Calculated properties

With r²SCAN on HSE06 geometries, we obtain for a nearest-neighbor B_C–Ga_Si pair in 4H-SiC (4H polytype, charge -1, spin 1/2, on the hexagonal site of Si and the quasi-cubic site of C, about Cs symmetry, nucleus: C with 4 Si at 1.87 to 1.90 Å, 2.99 Å from the atom with the most spin, mean of 2 alike) (remark: in a test radical the isotropic part was over 25% off the all-electron value) an isotropic ¹³C hyperfine coupling constant of 19.5 MHz and a ¹³C anisotropic hyperfine parameter b (A∥ = a + 2b) of 5.82 MHz.

Calculations on a nearest-neighbor B_C–O_C pair in cubic diamond (C) (charge -2, spin 1/2, about C1 symmetry, nucleus: C with 4 C at 1.53 to 1.55 Å, 2.33 Å from the atom with the most spin, the higher in isotropic coupling's size of 2 such) with DD-PBE0 on HSE06 geometries yield an isotropic ¹³C hyperfine coupling constant of 44.9 MHz, a ¹³C anisotropic hyperfine parameter b (A∥ = a + 2b) of 3.61 MHz and an atomic spin population (Voronoi partitioning) of 0.034 electrons.